Calculated properties

At the rev-vdW-DF2 on r²SCAN+rVV10 geometries level, the reaction Ge-Se + H2O → Ge-OH + H-Se of one molecule with one Ge-Se bond in amorphous GeSe2 (at one 2.36 Å bond picked as typical, with the attacked Ge bonded to 4 Se, and the leaving Se to 2 Ge at an angle of 95° to the bond) (remark: not checked against measurements; a learned potential made the glass) shows an energy of the molecule beside the bond before it reacts (relative to the free gas and the empty glass) of -0.39 eV.
According to r²SCAN+rVV10, the reaction Si-O + H2 → Si-H + H-O of one molecule with one Si-O bond in amorphous SiO2 (densified) (one scissile bond of 1.65 Å selected for a low-lying transition state, with 4 O around the target Si and 2 Si around the leaving O, whose other bond is at 124° to it) (remark: not checked against measurements; the glass is a bond-switching model) has an energy of the molecule beside the bond before it reacts (relative to the free gas and the empty glass) of 0.33 eV.
At the r²SCAN+rVV10 level, the reaction Si-O + H2 → Si-H + H-O of one molecule with one Si-O bond in Zn2SiO4 glass (for one 1.62 Å Si–O bond chosen for a low-energy transition state, attacked Si bonded to 4 O, leaving O bonded to 1 Si and 2 Zn at 120° and 141° to that bond) (remark: not checked against measurements; a learned potential made the glass; the search is unsure in glasses with a metal) shows an energy of the molecule beside the bond before it reacts (relative to the free gas and the empty glass) of 0.42 eV.